crystal & space group & theory & bulk modulus [GPa] \\
\hline
Sc2TiCo2 & Immm, orthorhombic & r2SCAN & 113 \\
CaScPt2Zn & I-4m2 & r2SCAN & 98 \\
BaYAgSe3 & P21/m, monoclinic & r2SCAN+rVV10 & 47 \\
La3Ru2B2N3 & I4/mmm & r2SCAN & 167 \\
Ba3Fe2MoO9 & P-3m1, trigonal & r2SCAN+U & 144 \\
Mg8In2Ga & Immm, orthorhombic & r2SCAN & 44 \\
NbFeGa & Imma & r2SCAN & 163 \\
Y2RuIr3P4 & P-4m2, tetragonal & r2SCAN & 198 \\
Ti10CoAs5 & I422 & r2SCAN & 148 \\
LaRh2Ge & Cmcm & r2SCAN & 133 \\
Sr2AlSbSe5 & Cmc21, orthorhombic & r2SCAN+rVV10 & 45 \\
V2Fe3Ni3 & Pmmm, orthorhombic & r2SCAN & 177 \\